First-principles data

| Crystal | Space group | Case | experiment | Theory | Remark | Result |
|---|---|---|---|---|---|---|
| La5Ir2Zn5 | C2/m | - | - | MS-PBEl | - | computed E_gap 0.0 eV |
| monoclinic Ca₂Bi₃ | #12 | (100) slab, 12.0 Å slab | - | LDA | - | density of states within about 0.2 eV of the Fermi energy 0.576 states/eV per atom |
| monoclinic Ir₃PtCu₄ | #12 | manganese substitutional on copper (next to 6 Cu and 6 Ir), site fraction 1/16 | - | r2SCAN | - | density of states within about 0.4 eV of the Fermi energy 0.931 states/eV per atom; spin polarization near the Fermi level -13.25 %; largest atomic spin magnetic moment 3.771 Bohr magnetons |
| tetragonal AuCu₃Al₂ | #141 | (001) slab, 5.7 Å slab | - | r²SCAN+rVV10 | doubtful | density of states within about 0.2 eV of the Fermi energy 0.262 states/eV per atom |
| orthorhombic CrNi₅ | #38 | - | - | PBEsol | - | a-axis lattice constant 3.996 Å; unit-cell parameter b 2.446 Å; unit-cell parameter c 12.81 Å; ρ_calc 9.165 g/cm3; avg. NN distance rNN 2.424 Å; mean Ni–neighbor distance (12 nearest neighbors) 2.454 Å |
| RuIrCo4 | Amm2 | (010) surface, 3.9 Å film | - | PBEsol+DMFT | - | largest lasting magnetic moment of any d shell in the paramagnetic regime 1.389 Bohr magnetons; maximum instantaneous local moment of a d shell 1.827 Bohr magnetons; quasiparticle mass enhancement factor m*/mb 2.826 |
| monoclinic Ti₄Al₇Ge | #5 | mid pair | - | vdW-DF3-opt1 | doubtful: it includes the strain energy of another functional's geometry | pair interaction energy E_int (negative values indicate attraction) 0.079 eV |
| orthorhombic ZrIBr₂ | #63 | selenium substitutional on bromine, site fraction 1/16 | - | r²SCAN-L | doubtful: it includes the strain energy of another functional's geometry | substitution energy E_sub 0.1 eV |
| Pd4Ag | Immm | (001) surface, 13.8 Å film | - | HISS | - | density of states within about 0.2 eV of the Fermi energy 0.789 states/eV per atom |
| Lu2NbVO8 | I-4m2 | - | - | PBEsol | - | electron effective mass m* 1.36 m_0 |
| triclinic ordered Ge₀.₉₃₇₅Si₀.₀₆₂₅ | #1 | neutral germanium vacancy defect (site 11 of 15), supercell size: 32 atoms | - | r²SCAN+rVV10 | - | computed HOMO-LUMO energy gap ΔEHL 0.000 eV |
| TaNbW2S8 | P-6m2 | neutral W vacancy, 48-atom cell, from the pure elements | - | r²SCAN+D3(BJ) | - | defect formation enthalpy ΔHf 6.5 eV |
| monoclinic Pb₂O₃ | #14 | (001) slab, 7.2 Å slab | - | PBEsol | - | electron affinity 4.6 eV |
| tetragonal Ti₂Co₂Cu | #127 | - | - | PBEsol | - | single-crystal elastic constant C33 269.5 GPa; single-crystal elastic constant C44 68.97 GPa; Poisson's ratio (Hill) 0.334; longitudinal wave velocity of the polycrystalline aggregate 6.058 km/s; speed of sound (shear waves, polycrystal) 3.023 km/s; Debye temperature from elastic constants 432.3 K |
| SrZn2InGa | I4mm | (100) surface, 4.4 Å film | - | BEEF-vdW | doubtful: it includes the strain energy of another functional's geometry | specific surface energy 0.7 J/m² |
| rhombohedral In₂ZrI₆ | #148 | two-dimensional structure, 2L | - | HSE06 | doubtful: the run may have ended in a false, metastable or unconverged electronic or spin state | electron affinity 4.0 eV |
| bixbyite In₂O₃ | - | lutetium substitutional on indium (site 1 of 2), site fraction 1/16 | undoped In2O3 (Ia-3): band gap 2.61 eV (indirect) | HSE06 | - | computed largest eigenvalue gap in the neighborhood of the Fermi level 2.757 eV; computed HOMO-LUMO energy gap ΔEHL 2.757 eV |
| RuRh₄Pt₄ | - | slab cut parallel to the (100) plane, about 8 Å thick, orientation given in the ordered crystal's axes, with palladium in place of the outermost platinum | - | PBEsol | - | avg. NN distance rNN 2.602 Å; height difference Δz between the highest and lowest atoms 6.650 Å; minimum distance d_min from a substitution site to any atom in the rest of the slab 2.695 Å |
| monoclinic Au₃Zn₈ | #12 | - | - | PBEsol | - | V/N 15 Å3/atom |
| trigonal Hf₂TaS₄Te₂ | #156 | - | - | LDA | - | density of states within about 0.4 eV of the Fermi energy 0.365 states/eV per atom |
| monoclinic Hf₂Mo₃Si₄ | #14 | (010) slab, 13.4 Å slab | - | r2SCAN | - | computed E_gap 0.0 eV |
| monoclinic Ga₃Al₂P₂As₃ | #5 | tin substitutional on gallium (next to 3 As and 1 P), site fraction 1/9 | - | LDA | doubtful: it includes the strain energy of another functional's geometry | substitution energy E_sub 1.5 eV |
| cubic Ta₃Sn | #223 | lithium substitutional on tin, site fraction 1/8 | - | r²SCAN+rVV10+SOC | - | density of states within about 0.4 eV of the Fermi energy 1.019 states/eV per atom |
| tetragonal La₂Rh₄InSn₃ | #115 | neutral indium antisite on the tin site (4-fold site), supercell size: 30 atoms | - | rev-vdW-DF2 | - | density of states within about 0.4 eV of the Fermi energy 0.744 states/eV per atom |